{"compound": "ScTi4N5", "space_group": "Immm", "system": "neutral N vacancy, N-rich", "method": "r2SCAN meta-GGA", "defect formation enthalpy ΔHf [eV]": 3.05}